Computed values

formula	symmetry	case	functional	result
C26H26Cu2N8O8	P-1	-	DFT-HSE06	calculated band-gap energy 3.91 eV
PdPtCu2	R3m	-	DFT-r2SCAN	NN Pd–Cu separation 2.62 Å; NN Pt–Cu separation 2.65 Å
Rb2TlIrO4	I-4m2	193Ir nuclear gamma resonance (NGR) spectrum	DFT-r2SCAN	isomeric shift of iridium referred to Ir metal 2.71 mm/s
ScIrGa5	P4/mmm	-	DFT-r2SCAN	ρλ figure of merit along the worst transport axis 20.9 ×10⁻¹⁶ Ω m²
Sc3AgZn8	R3m	-	DFT-r2SCAN	average volume per atom 16.1 Å^3/atom
Hf3NiPdAuAl3	P-6	-	DFT-r2SCAN	Hf 5d orbital occupancy per atom 3.0; hafnium 5d band centre (filled states only, Fermi level at zero) -2.67 eV; Ni 3d orbital occupancy per atom 8.9; nickel 3d band centre (filled states only, Fermi level at zero) -2.56 eV; Pd 4d orbital occupancy per atom 9.1; palladium 4d band centre (filled states only, Fermi level at zero) -4.40 eV
CaPd3Zn2	P6/mmm	-	DFT-r2SCAN	compression modulus 110 GPa
BaMg2AgZn	I4mm	-	DFT-r2SCAN	rigidity modulus 13.2 GPa; tensile modulus 35.5 GPa; ν 0.34; D_calc 4.54 g/cm3; B 36.5 GPa; A^U 0.55
Pt3Ag2	Cm	-	DFT-r2SCAN	calculated E_g (with SOC) 0.00 eV
LiMgPdSb	F-43m	-	DFT-r2SCAN	Pd 4d orbital occupancy per atom 9.6; palladium 4d band centre (filled states only, Fermi level at zero) -4.08 eV; Sb 5s orbital occupancy per atom 1.6; antimony 5s band centre (filled states only, Fermi level at zero) -10.75 eV; Sb 5p orbital occupancy per atom 4.4; antimony 5p band centre (filled states only, Fermi level at zero) -4.18 eV
Cr2MnB2	P4/mbm	-	DFT-r2SCAN	mean net atomic charge of Cr from Bader analysis 0.78 e; mean net atomic charge of Mn from Bader analysis 0.38 e; mean net atomic charge of B from Bader analysis -0.97 e
Ca3Ce2TiP6	C2/m	-	DFT-r2SCAN	electron DOS effective mass 1.1 m_e; CB effective density of states at 300 K 2.8e+19 per cm³; splitting between the lowest and second-lowest conduction bands 0.10 eV; effective mass of holes 0.92 m_e; hole density-of-states effective mass 1.5 m_e; effective density of states in the valence band at 300 K 4.5e+19 per cm³
Gd2TeSe2	Immm	-	r2SCAN+rVV10	V_zz(Se) 0.83 ×10²¹ V/m²; EFG asymmetry parameter η at the Se site 0.94
Hf3Ti2Rh3	Immm	-	DFT-r2SCAN	N(E_F) with SOC 0.54 per eV per atom; cohesive energy with SOC 6.10 eV per atom
K3AuSn4	Pmmn	-	DFT-HSE06	calculated smallest direct band-gap energy E_g,dir 0.88 eV; calculated E_g (with SOC) 0.78 eV; calculated lowest direct energy gap with spin–orbit effects 0.86 eV
Ir2WAl	P4/mmm	-	DFT-r2SCAN	N(E_F) with SOC 0.21 per eV per atom; cohesive energy with SOC 6.63 eV per atom